Calculated properties

3C-SiC (F-43m), Nb on Si's site, charge +1, no free-carrier scattering / PBEsol (partly with r2SCAN force constants) + T-matrix and Boltzmann transport (remark: the same calculation in r2SCAN missed its lab check on dopants that give free carriers; the defect's scattering is probably a little low; may not be converged in the phonon mesh; from a small supercell, whose images affect the defect strongly) / number density of defects degrading the 300 K lattice thermal conductivity by 10% 1.9e+18 cm⁻³ / number density of defects degrading the 300 K lattice thermal conductivity by 50% 5.1e+19 cm⁻³
silicon (Si), carbon at a substitutional site, uncharged / PBEsol (partly with r2SCAN force constants) + T-matrix and Boltzmann transport (remark: the same calculation in r2SCAN missed its lab check) / number density of defects degrading the 300 K lattice thermal conductivity by 10% 2.6e+19 cm⁻³ / number density of defects degrading the 300 K lattice thermal conductivity by 50% 6.1e+20 cm⁻³
gallium arsenide (GaAs), nitrogen incorporated on the arsenic sublattice, uncharged / PBEsol (partly with r2SCAN force constants) + T-matrix and Boltzmann transport (remark: the same calculation in r2SCAN missed its lab check) / number density of defects degrading the 300 K lattice thermal conductivity by 10% 3e+19 cm⁻³ / number density of defects degrading the 300 K lattice thermal conductivity by 50% 5.4e+20 cm⁻³
aluminum nitride (AlN), silicon interstitial defect, charge state +2, free-carrier scattering neglected, directionally averaged / r2SCAN + T-matrix and Boltzmann transport (remark: this method missed its lab check on dopants that give free carriers; the defect's scattering is probably a little low; rough, as a distortion around the defect is nearly unstable) / number density of defects degrading the 300 K lattice thermal conductivity by 10% 3e+18 cm⁻³ / number density of defects degrading the 300 K lattice thermal conductivity by 50% 4.3e+19 cm⁻³
indium gallium zinc oxide (ZnInGaO4) (#160), hydrogen interstitial defect, ordered approximant, +1 charged defect, excl. free-carrier scattering, directional avg. / PBEsol (partly with r2SCAN force constants) + T-matrix and Boltzmann transport (remark: the same calculation in r2SCAN missed its lab check on dopants that give free carriers; the defect's scattering is probably a little low; the real, disordered material conducts heat much less well; rough, as an atom is too loosely held to be harmonic) / number density of defects degrading the 300 K lattice thermal conductivity by 10% 2e+19 cm⁻³ / number density of defects degrading the 300 K lattice thermal conductivity by 50% 4.4e+20 cm⁻³
zinc-blende GeSi, beryllium incorporated on the silicon sublattice, ordered approximant, net defect charge -2 e, e-ph scattering omitted / HSE06 (partly with r2SCAN force constants) + T-matrix and Boltzmann transport (remark: the same calculation in r2SCAN missed its lab check on dopants that give free carriers; the change in the bonds probably reaches beyond the atoms calculated; the real, disordered material conducts heat much less well) / number density of defects degrading the 300 K lattice thermal conductivity by 10% 3.2e+19 cm⁻³ / number density of defects degrading the 300 K lattice thermal conductivity by 50% 4e+20 cm⁻³
MgO (Fm-3m), P on Mg's site, charge +1, no free-carrier scattering / r2SCAN + T-matrix and Boltzmann transport (remark: this method missed its lab check on dopants that give free carriers; the defect's scattering is probably a little low) / number density of defects degrading the 300 K lattice thermal conductivity by 10% 2.6e+19 cm⁻³ / number density of defects degrading the 300 K lattice thermal conductivity by 50% 4.3e+20 cm⁻³
α-Al2O3 (R-3c), Mg on Al's site, charge -1, no free-carrier scattering, averaged over directions / r2SCAN + T-matrix and Boltzmann transport (remark: this method missed its lab check on dopants that give free carriers; the defect's scattering is probably a little low) / number density of defects degrading the 300 K lattice thermal conductivity by 10% 3.3e+20 cm⁻³